| crystal | case | functional | remark | NQCC C_Q for ¹⁷O [MHz] |
|---|---|---|---|---|
| a-InGaZnO4 | O atom (bonded to 2 In, 1 Ga and 1 Zn; 3.26 Å from the defect) at interstitial H (charge +1; as a hydroxyl; nearest metals Zn at 2.5 Å, Ga at 2.5 Å, In at 2.6 Å, In at 3.4 Å and In at 3.4 Å) | LAK on r²SCAN geometries | such values missed their lab check; a learned potential made the glass | -3.40 |